DFT results

With DFT-HSE06, we obtain for trigonal CrV4MoO9 in P-3, trigonal a calculated band gap of 1.75 eV.
Calculations on rhombohedral GaSiS in R-3m, rhombohedral with DFT-HSE06 yield a calculated band gap of 1.85 eV.
With HSE06 with spin-orbit coupling, we obtain for BiScS3 in R3c a calculated band gap of 1.61 eV.
With DFT-r2SCAN, we obtain for orthorhombic Hf2Nb3Si4 in Pnma, orthorhombic a calculated band gap of 0.00 eV.
Calculations on Mg4TiN4 in Cmcm with DFT-HSE06 yield a calculated band gap of 3.11 eV.
Calculations on triclinic Na2Mo3Se4 in P-1, triclinic with DFT-HSE06 yield a calculated band gap of 1.80 eV.
With DFT-HSE06, we obtain for monoclinic ordered BeGe0.5Si0.5As2 in Pc, monoclinic a calculated band gap of 1.35 eV.
Calculations on orthorhombic Gd3NSe3 in Pnma, orthorhombic with r2SCAN+rVV10 yield a calculated band gap of 1.35 eV.